With ωB97M-V//ωB97X-D3(BJ), we obtain for the gas-phase dissociative ionization e⁻ + InMe(OAc) → InMe⁺ + OAc + 2 e⁻ (remark: not checked against measurements) a thermochemical threshold energy at 0 K of 10.36 eV.
With r2SCAN-D4//ωB97X-D3(BJ), we obtain for the gas-phase dissociative electron attachment e⁻ + InMe2(AsH3) → InMe(AsH3)⁻ + CH3 (remark: not checked against measurements) a thermochemical threshold energy at 0 K of 0.79 eV.
Calculations on ZrH2Cl⁻ formation by electron attachment to gas-phase ZrH2Cl2 with loss of a neutral chlorine atom with CCSD(T)//ωB97X-D3(BJ) (remark: not checked against measurements; a ground state's spin is unsure) yield a thermochemical threshold energy at 0 K of 4.19 eV.
Calculations on the gas-phase dissociative electron attachment e⁻ + Sb(NH2)3 → Sb(NH2)2⁻ + NH2 with CCSD(T)//ωB97X-D3(BJ) (remark: not checked against measurements) yield a thermochemical threshold energy at 0 K of 2.00 eV.
With PBE0-D3(BJ)//ωB97X-D3(BJ), we obtain for the gas-phase dissociative ionization e⁻ + AlH2Ph → AlH2 + Ph⁺ + 2 e⁻ (remark: not checked against measurements) a thermochemical threshold energy at 0 K of 12.04 eV.
Calculations on the gas-phase dissociative ionization e⁻ + GaMe2Br → GaMe2⁺ + Br + 2 e⁻ with B2GP-PLYP-D3(BJ)//ωB97X-D3(BJ) (remark: not checked against measurements) yield a thermochemical threshold energy at 0 K of 10.01 eV.
Calculations on neutral loss of PF3 on electron ionization of gaseous Rh(PF3)3 (products: Rh(PF3)2⁺ + PF3 + 2 e⁻) with B2GP-PLYP-D3(BJ)//ωB97X-D3(BJ) (remark: not checked against measurements) yield a thermochemical threshold energy at 0 K of 9.01 eV.
Calculations on electron-impact dissociative attachment of HfClBr3 gas forming HfBr3 and Cl⁻ with r2SCAN-D4//ωB97X-D3(BJ) (remark: not checked against measurements) yield a thermochemical threshold energy at 0 K of 1.66 eV.
With ωB97M-V//ωB97X-D3(BJ), we obtain for the gas-phase dissociative electron attachment e⁻ + Rh(MeCp)(CO)2 → Rh(MeCp)(CO)⁻ + CO (remark: not checked against measurements) a thermochemical threshold energy at 0 K of 0.73 eV.
Calculations on the gas-phase dissociative electron attachment e⁻ + Ta(OH)4 → Ta(OH)3 + OH⁻ with B2GP-PLYP-D3(BJ)//ωB97X-D3(BJ) (remark: not checked against measurements) yield a thermochemical threshold energy at 0 K of 2.67 eV.
Calculations on the gas-phase dissociative ionization e⁻ + NbOF → NbO + F⁺ + 2 e⁻ with CCSD(T)//ωB97X-D3(BJ) (remark: not checked against measurements; some of this molecule's thresholds have a large triples correction) yield a thermochemical threshold energy at 0 K of 23.10 eV.
Calculations on the gas-phase dissociative ionization e⁻ + GaH(OtBu) → Ga(OtBu) + H⁺ + 2 e⁻ with CCSD(T)//ωB97X-D3(BJ) (remark: not checked against measurements) yield a thermochemical threshold energy at 0 K of 14.61 eV.
With PBE0-D3(BJ)//ωB97X-D3(BJ), we obtain for the electron-induced dipolar dissociation of gaseous MoCl2(OH) into Cl⁻ and MoCl(OH)⁺ (remark: not checked against measurements) a thermochemical threshold energy at 0 K of 8.52 eV.
With B2GP-PLYP-D3(BJ)//ωB97X-D3(BJ), we obtain for the gas-phase dissociative ionization e⁻ + RhCp(PMe3) → RhCp + PMe3⁺ + 2 e⁻ (remark: not checked against measurements; a ground state's spin is unsure) a thermochemical threshold energy at 0 K of 9.82 eV.
With B2GP-PLYP-D3(BJ)//ωB97X-D3(BJ), we obtain for the gas-phase ion-pair formation e⁻ + MoO(acac) → Mo(acac)⁺ + O⁻ + e⁻ (acac: acetylacetonato) (remark: not checked against measurements; a ground state's spin is unsure) a thermochemical threshold energy at 0 K of 11.37 eV.
Calculations on the gas-phase ion-pair formation e⁻ + SiMe2(NC4H8) → SiMe(NC4H8)⁺ + CH3⁻ + e⁻ (ligand: pyrrolidino) with r2SCAN-D4//ωB97X-D3(BJ) (remark: not checked against measurements) yield a thermochemical threshold energy at 0 K of 9.40 eV.
Calculations on the gas-phase dissociative electron attachment e⁻ + Zn(OtBu)2 → Zn(OtBu) + OtBu⁻ with r2SCAN-D4//ωB97X-D3(BJ) (remark: not checked against measurements) yield a thermochemical threshold energy at 0 K of 1.82 eV.
With r2SCAN-D4//ωB97X-D3(BJ), we obtain for neutral loss of C2H4 on electron ionization of gaseous NbF5(C2H4) (products: NbF5⁺ + C2H4 + 2 e⁻) (remark: not checked against measurements) a thermochemical threshold energy at 0 K of 13.57 eV.
With ωB97M-V//ωB97X-D3(BJ), we obtain for the gas-phase dissociative ionization e⁻ + InH2(iPr) → InH(iPr)⁺ + H + 2 e⁻ (remark: not checked against measurements) a thermochemical threshold energy at 0 K of 9.05 eV.
Calculations on the gas-phase fragmentation of TaCl4(NSi2H6) into separated NSi2H6⁺ (isomerized) and TaCl4⁻ ions by inelastic electron scattering with ωB97M-V//ωB97X-D3(BJ) (remark: not checked against measurements; a ground state's spin is unsure) yield a thermochemical threshold energy at 0 K of 7.64 eV.
Calculations on the gas-phase dissociative ionization e⁻ + WO2F → WOF⁺ + O + 2 e⁻ with r2SCAN-D4//ωB97X-D3(BJ) (remark: not checked against measurements) yield a thermochemical threshold energy at 0 K of 16.10 eV.
With CCSD(T)//ωB97X-D3(BJ), we obtain for the gas-phase dissociative ionization e⁻ + GeMe(OH)3 → GeMe(OH)2 + OH⁺ + 2 e⁻ (remark: not checked against measurements) a thermochemical threshold energy at 0 K of 17.60 eV.
Calculations on the gas-phase dissociative ionization e⁻ + isoprene → CH2CHCCH2 + CH3⁺ + 2 e⁻ (parent molecule: 2-methyl-1,3-butadiene) with ωB97M-V//ωB97X-D3(BJ) yield a thermochemical threshold energy at 0 K of 13.55 eV.
Calculations on the gas-phase dissociative electron attachment e⁻ + Se(vinyl)Cl → Se(vinyl) + Cl⁻ with CCSD(T)//ωB97X-D3(BJ) (remark: not checked against measurements) yield a thermochemical threshold energy at 0 K of -1.01 eV.
Calculations on the gas-phase dissociative ionization e⁻ + MgBr → Mg + Br⁺ + 2 e⁻ with CCSD(T)//ωB97X-D3(BJ) (remark: not checked against measurements) yield a thermochemical threshold energy at 0 K of 14.26 eV.
Calculations on electron-impact dissociative attachment of AlCl2Br gas forming AlClBr and Cl⁻ with B2GP-PLYP-D3(BJ)//ωB97X-D3(BJ) (remark: not checked against measurements) yield a thermochemical threshold energy at 0 K of 1.34 eV.
With B2GP-PLYP-D3(BJ)//ωB97X-D3(BJ), we obtain for the gas-phase dissociative ionization e⁻ + In(OAc) → In + OAc⁺ (rearranged) + 2 e⁻ (remark: not checked against measurements) a thermochemical threshold energy at 0 K of 12.02 eV.
With ωB97M-V//ωB97X-D3(BJ), we obtain for the gas-phase dissociative ionization e⁻ + GaMe2(dmae) → GaMe2 + dmae⁺ (rearranged) + 2 e⁻ (dmae: 2-dimethylaminoethoxo) (remark: not checked against measurements) a thermochemical threshold energy at 0 K of 9.56 eV.
With CCSD(T)//ωB97X-D3(BJ), we obtain for the gas-phase dissociative electron attachment e⁻ + Al(MeCp) → Al⁻ + MeCp (remark: not checked against measurements) a thermochemical threshold energy at 0 K of 3.51 eV.
Calculations on the gas-phase dissociative ionization e⁻ + InCl2(NMe2) → InCl2⁺ + NMe2 + 2 e⁻ with B2GP-PLYP-D3(BJ)//ωB97X-D3(BJ) (remark: not checked against measurements) yield a thermochemical threshold energy at 0 K of 10.54 eV.
Calculations on the Si(SiH3)F2⁺ + F + 2e⁻ channel in electron ionization of gaseous Si(SiH3)F3 with PBE0-D3(BJ)//ωB97X-D3(BJ) (remark: not checked against measurements) yield a thermochemical threshold energy at 0 K of 14.14 eV.
With B2GP-PLYP-D3(BJ)//ωB97X-D3(BJ), we obtain for the gas-phase dissociative ionization e⁻ + AlH(iBu) → AlH⁺ + iBu + 2 e⁻ (remark: not checked against measurements) a thermochemical threshold energy at 0 K of 9.91 eV.